{"formula": "monoclinic C5F2BrI2N", "sg": "P2_1/c, monoclinic", "xc": "rVV10", "E_f [eV atom⁻¹]": -0.32}
{"formula": "monoclinic ordered Ge1.5Si0.5C", "sg": "Cm, monoclinic", "xc": "PET-OMat-S (machine-learned potential)", "E_f [eV atom⁻¹]": 0.43}
{"formula": "orthorhombic W5CoRu5Pt", "sg": "Imm2, orthorhombic", "xc": "rVV10", "remark": "doubtful: it includes the strain energy of another functional's geometry", "E_f [eV atom⁻¹]": 0.05}
{"formula": "orthorhombic VSi2C3", "sg": "Cmc2_1, orthorhombic", "case": "Cmc21 order with 33% unlike pairs", "xc": "DFT-r2SCAN", "E_f [eV atom⁻¹]": -0.15}
{"formula": "trigonal Ga5AlSb3As3", "sg": "P3m1, trigonal", "xc": "r²SCAN-L", "remark": "doubtful: it includes the strain energy of another functional's geometry", "E_f [eV atom⁻¹]": -0.29}
{"formula": "TiSi3C4", "sg": "Amm2", "xc": "revTPSS", "remark": "doubtful: it includes the strain energy of another functional's geometry", "E_f [eV atom⁻¹]": -0.21}
{"formula": "TaTi3C4", "sg": "Pm-3m", "xc": "DFT-PBEsol", "E_f [eV atom⁻¹]": -0.94}
{"formula": "triclinic Zn3CdHg2S6", "sg": "P1, triclinic", "xc": "DFT-r2SCAN", "E_f [eV atom⁻¹]": -0.70}
{"formula": "monoclinic ordered Hf0.75Zr0.25O2", "sg": "Cc, monoclinic", "xc": "SevenNet-0+D3(BJ) (machine-learned potential)", "E_f [eV atom⁻¹]": -3.51}
{"formula": "hexagonal Co2B3", "sg": "P6_3/mmc, hexagonal", "xc": "WC", "E_f [eV atom⁻¹]": -0.17}
{"formula": "orthorhombic RuRhNiAg", "sg": "Cmm2, orthorhombic", "xc": "DFT-r2SCAN", "E_f [eV atom⁻¹]": 0.40}
{"formula": "rhombohedral ScAsSeTe2", "sg": "R-3m, rhombohedral", "xc": "DFT (LDA)", "remark": "doubtful: it includes the strain energy of another functional's geometry", "E_f [eV atom⁻¹]": -0.74}
{"formula": "rhombohedral In5N3As2", "sg": "R3m, rhombohedral", "xc": "SG4", "remark": "doubtful: it includes the strain energy of another functional's geometry", "E_f [eV atom⁻¹]": 0.18}
{"formula": "tetragonal Pb2ZnSnTe4", "sg": "P4/mmm, tetragonal", "xc": "DFT-r2SCAN", "E_f [eV atom⁻¹]": -0.31}
{"formula": "HfTiMn3Ge4", "sg": "Fmm2", "xc": "BEEF-vdW", "remark": "doubtful: it includes the strain energy of another functional's geometry", "E_f [eV atom⁻¹]": -0.29}
{"formula": "trigonal TiRe3S4Se4", "sg": "P3m1, trigonal", "xc": "r²SCAN+D3(BJ)", "E_f [eV atom⁻¹]": -0.54}
{"formula": "K6TiV2F18", "sg": "P-3m1", "xc": "PBE+U", "E_f [eV atom⁻¹]": -3.26}
{"formula": "tetragonal Ni12AlSi3", "sg": "P4/mmm, tetragonal", "xc": "BEEF-vdW", "E_f [eV atom⁻¹]": -0.43}
{"formula": "K2ScTlCl6", "sg": "R3", "xc": "DFT-r2SCAN", "remark": "doubtful: it includes the strain energy of another functional's geometry", "E_f [eV atom⁻¹]": -2.12}
{"formula": "rhombohedral ordered In0.375Ga0.625As", "sg": "R3m, rhombohedral", "case": "R3m order with 25% unlike pairs", "xc": "PET-OMAD-S (machine-learned potential)", "E_f [eV atom⁻¹]": -0.24}
{"formula": "orthorhombic LaLuSi2", "sg": "Amm2, orthorhombic", "xc": "r²SCAN+D3(BJ)", "E_f [eV atom⁻¹]": -0.78}
{"formula": "trigonal InGa3Tl4Se8", "sg": "P3m1, trigonal", "xc": "r²SCAN+D3(BJ)", "E_f [eV atom⁻¹]": -0.42}
{"formula": "Zr4ZnCdC", "sg": "P-1", "xc": "SOGGA", "remark": "doubtful: it includes the strain energy of another functional's geometry", "E_f [eV atom⁻¹]": -0.39}
{"formula": "tetragonal RuFe2AlC", "sg": "P4/mmm, tetragonal", "xc": "MACE-MPA-0 (machine-learned potential)", "E_f [eV atom⁻¹]": -0.15}